Computed values

- gas-phase reaction Cu(Me-amd) + O → Cu(CH<sub>3</sub>NC(CH<sub>3</sub>)NCH<sub>2</sub>) + OH, Me-amd: N,N'-dimethylacetamidinate: ωB97M-V//ωB97X-D3(BJ) (remark: this method missed its lab check on transition metals' reaction enthalpies) ΔH<sub>rxn</sub> at 298 K -94.7 kJ mol⁻¹, reaction Gibbs free energy (T = 100 °C, p = 1 bar) -99.8 kJ mol⁻¹, reaction Gibbs free energy (T = 200 °C, p = 1 bar) -101.7 kJ mol⁻¹, reaction Gibbs free energy (T = 300 °C, p = 1 bar) -103.7 kJ mol⁻¹, reaction Gibbs free energy (T = 400 °C, p = 1 bar) -105.8 kJ mol⁻¹
- m-zirconium oxide, Mo-on-Zr substitution (Mo<sub>Zr</sub>), charge -1, spin 3/2, about C1 symmetry, nucleus: O with 3 Zr at 2.09 to 2.16 Å, 2.73 Å from the atom with the most spin: DD-PBE0 on HSE06 geometries isotropic ¹⁷O hyperfine constant A<sub>iso</sub> -10.8 MHz, ¹⁷O anisotropic HFCC A<sub>aniso</sub> (A∥ = A<sub>iso</sub> + 2A_aniso) -1.65 MHz, ¹⁷O C<sub>Q</sub> 1.59 MHz, integrated spin magnetization in the atom's Voronoi volume 0.047 electrons
- a-InZnO (In:Zn = 1:2), O atom (neighbours Zn at 1.97 Å (which has 4 O), In at 2.07 Å (5 O), Zn at 2.10 Å (5 O), Zn at 2.41 Å (4 O); 2.37 Å from the defect) at an O vacancy (charge +2; the missing O was bonded to 2 In and 2 Zn; nearest metals Zn at 2.3 Å, Zn at 2.3 Å, In at 2.7 Å, In at 3.0 Å and Zn at 3.0 Å): LAK with a full core hole on r2SCAN geometries (remark: such values missed their lab check; a learned potential made the glass) O K-edge onset energy relative to that of the same atom in the defect-free cell -0.46 eV, O K-edge absorption centroid shift relative to the same atom without the defect -0.26 eV
- alpha-quartz silicon dioxide [P3<sub>2</sub>21, #154], Al–Li defect pair (Al<sub>Si</sub>–Li<sub>i</sub>), charge -1, spin 1/2, about C1 symmetry, nucleus: Al with 4 O at 1.70 to 1.76 Å and 1 Li at 2.56 Å, part of the defect, 5.06 Å from the atom with the most spin: DD-PBE0 on HSE06 geometries (remark: this charge is never the stable one; the isotropic part lacks core polarization) isotropic component of the aluminum-27 hyperfine interaction 0.10 MHz, ²⁷Al dipolar hyperfine coupling b (A<sub>∥</sub> = a<sub>iso</sub> + 2b) 0.17 MHz
- C [Fd-3m], S on C's site next to S on C's site, charge +1, C2h symmetry, atom: one of the defect's two S, with 3 C and 1 S as neighbours: r2SCAN meta-GGA highest single-atom vibrational wavenumber with all other atoms frozen 864 cm^-1, Einstein-oscillator wavenumber ν̃_E for one atom vibrating along its second-stiffest axis in an otherwise rigid lattice 541 cm^-1, lowest principal Einstein frequency of the atom with the rest of the lattice held fixed 528 cm^-1
- clean (100)-oriented MgO surface, C atom (in C5HF6O2; bonded to 3 F and C; one of 2 alike) of reacted hexafluoroacetylacetone (enol) (split into C5HF6O2 (on Mg) and H (on O)), at a coverage of 0.71/nm²: r2SCAN on r2SCAN+rVV10 geometries (remark: other products may be lower; less sure, as electrons probably drifted into a level that the hole pulls down) q<sub>Bader</sub>(C) with the core hole (hole charge included) 0.90 e, Bader electrons gained by the adsorbate upon core-hole creation (overestimates the charge transfer) 0.17
- indium(III) arsenide, Co-on-In substitution (Co<sub>In</sub>), charge state -1, 3 unpaired electrons, free-carrier scattering neglected, defect concentration 1 × 10²⁰ cm⁻³: PBEsol (partly with r2SCAN force constants) + T-matrix and Boltzmann transport (remark: the same calculation in r2SCAN missed its lab check on dopants that give free carriers; leaves out scattering by the defect's spin or reorientation; the host's gap nearly or wholly closes in this functional) mean phonon-defect scattering rate at 0.5 THz (mass perturbation only) 0.018 ns⁻¹, mean phonon-defect scattering rate at 1 THz (mass perturbation only) 0.48 ns⁻¹, mean phonon-defect scattering rate at 1.5 THz (mass perturbation only) 9.1 ns⁻¹, mean phonon-defect scattering rate at 2 THz (mass perturbation only) 19 ns⁻¹
- gallium antimonide, Bi-on-Ga substitution (Bi<sub>Ga</sub>): HSE06 hybrid DFT (remark: an unsure finite-size correction) ZPL (h⁺ capture at q = 0) 0.50 eV